First-principles data

V2W3N5 in Cm, neutral N vacancy (site 4 of 5), 30-atom cell | DFT-PBEsol | D(E) averaged from about 0.4 eV below to about 0.4 eV above EF 0.425 states/eV per atom
AlTa4C3 in P6_3/mmc, No. 194, lead at the aluminum position, 25% Pb doping | WC | D(E) averaged from about 0.4 eV below to about 0.4 eV above EF 0.324 states/eV per atom
SrNi2Ge2 in Fmmm | DFT-PBEsol (remark: doubtful: it relaxed to a cell whose proportions differ from the given one's by over 8%) | D(E) averaged from about 0.4 eV below to about 0.4 eV above EF 0.650 states/eV per atom
PdHf2Si2 in C2/m, No. 12, aluminum at the silicon position (next to 5 Hf, 3 Pd and 1 Si), 1 in every 12 substituted | DFT-HSE06 | D(E) averaged from about 0.4 eV below to about 0.4 eV above EF 0.313 states/eV per atom
NiHf3Si3 in C2/m, No. 12, cobalt at the nickel position, 1 in every 6 substituted | DFT-HSE06 | D(E) averaged from about 0.4 eV below to about 0.4 eV above EF 0.326 states/eV per atom
Zr3NbSi4C8 in Pm, B substituting for C (site 1 of 8), 1 in 16 | r2SCAN-L | D(E) averaged from about 0.4 eV below to about 0.4 eV above EF 0.171 states/eV per atom
Al3Pt2 in P-3m1, No. 164, arsenic at the platinum position, 1 in every 18 substituted | DFT-HSE06 | D(E) averaged from about 0.4 eV below to about 0.4 eV above EF 0.192 states/eV per atom
Ga2Ni3IrMn2 in P-4m2, No. 115, gold at the nickel position (site 2 of 3), 1 in every 12 substituted | DFT-r2SCAN | D(E) averaged from about 0.4 eV below to about 0.4 eV above EF 0.362 states/eV per atom | degree of spin polarisation around EF -8.02 % | net spin magnetisation per cell 35.15 Bohr magnetons | maximum site-projected spin moment 3.759 Bohr magnetons